First-principles data

DFT (PBEsol) gives a (0001) slab of RuIr₂Co₂ (thickness ≈ 10 Å, indices referred to the ordered cell, Ag substituted for the outermost Ir) an average nearest-neighbor distance ⟨dNN⟩ of 2.557 angstrom, an out-of-plane distance between the outermost atoms of 8.484 angstrom and a nearest-neighbor distance between a substituted site and the rest of the film of 2.720 angstrom. DFT (PBEsol) gives NiWO₄(110) surface in P2/c (d_slab = 3.5 Å) (remark: not the ground state) an average nearest-neighbor distance ⟨dNN⟩ of 1.878 angstrom, a film thickness t from the outermost nuclear positions of 2.325 angstrom and a shortest interatomic distance d_min of 1.878 angstrom. DFT (PBEsol) predicts that Hg₂InSe(110) surface in C2/m (d_slab = 7.8 Å) has an average nearest-neighbor distance ⟨dNN⟩ of 2.785 angstrom, a film thickness t from the outermost nuclear positions of 7.459 angstrom and a shortest interatomic distance d_min of 2.674 angstrom. r2SCAN meta-GGA gives Ti₂Nb₃N₅(010) surface in C2/m (d_slab = 4.3 Å) an average nearest-neighbor distance ⟨dNN⟩ of 2.082 angstrom, a film thickness t from the outermost nuclear positions of 2.490 angstrom and a shortest interatomic distance d_min of 2.048 angstrom. r2SCAN meta-GGA gives La₂PdO₂(100) surface in I4/mmm (d_slab = 5.9 Å) an average nearest-neighbor distance ⟨dNN⟩ of 2.394 angstrom, a film thickness t from the outermost nuclear positions of 4.081 angstrom and a shortest interatomic distance d_min of 2.249 angstrom. r2SCAN meta-GGA predicts that the (110) surface of ScAuAgGa in F-43m (4.6 Å film) has an average nearest-neighbor distance ⟨dNN⟩ of 2.739 angstrom, a film thickness t from the outermost nuclear positions of 3.104 angstrom and a shortest interatomic distance d_min of 2.684 angstrom. r2SCAN meta-GGA predicts that the (110) surface of V2TaNb2C5 in C2/m (11.6 Å film) has an average nearest-neighbor distance ⟨dNN⟩ of 2.044 angstrom, a film thickness t from the outermost nuclear positions of 10.96 angstrom and a shortest interatomic distance d_min of 1.877 angstrom. DFT (PBEsol) predicts that the (100) surface of Co2NiAg in I4/mmm (3.6 Å film) has an average nearest-neighbor distance ⟨dNN⟩ of 2.366 angstrom, a film thickness t from the outermost nuclear positions of 2.958 angstrom and a shortest interatomic distance d_min of 2.273 angstrom. r2SCAN+D3(BJ) predicts that a two-dimensional structure of SnAsSe₃ in P6₃mc (3-layer slab) has an average nearest-neighbor distance ⟨dNN⟩ of 2.703 angstrom, an out-of-plane distance between the outermost atoms of 25.62 angstrom and a mean layer spacing of 9.509 angstrom. r2SCAN meta-GGA predicts that MoNi₂Cu(110) surface in P4/mmm (d_slab = 5.5 Å) has an average nearest-neighbor distance ⟨dNN⟩ of 2.482 angstrom, a film thickness t from the outermost nuclear positions of 3.603 angstrom and a shortest interatomic distance d_min of 2.457 angstrom. r2SCAN meta-GGA gives the (10-10) surface of Zn2Al7 in P-31m (12.7 Å film) an average nearest-neighbor distance ⟨dNN⟩ of 2.742 angstrom, a film thickness t from the outermost nuclear positions of 11.15 angstrom and a shortest interatomic distance d_min of 2.688 angstrom. HSE06 hybrid DFT gives YBiO₄(010) surface in C2/c (d_slab = 16.6 Å) an average nearest-neighbor distance ⟨dNN⟩ of 2.049 angstrom, a film thickness t from the outermost nuclear positions of 15.96 angstrom and a shortest interatomic distance d_min of 1.981 angstrom.